formula, space group, system, theory, result
cubic perovskite barium stannate, -, "K-for-Ba substitution (K_{Ba}), 25% K", DFT (PBE), calculated highest occupied to lowest unoccupied eigenvalue gap 0.000 eV
monoclinic YScGa₄N₆ (yttrium scandium gallium nitride), Cm, -, SevenNet-l3i5 (machine-learned potential), ΔEf -0.84 eV atom⁻¹
trigonal Cd₄SeTe₃, P3m1, "neutral Se monovacancy (V_{Se}), 32-atom cell", DFT (PBEsol), mean radial displacement of the defect's first coordination shell (positive outward) -0.195 Å; largest atomic shift in the host crystal 1.009 Å
B2 IrAl, Pm-3m, "(110) surface, 6.3 Å film", DFT (PBEsol), density of states within about 0.2 eV of the Fermi energy 0.530 states/eV per atom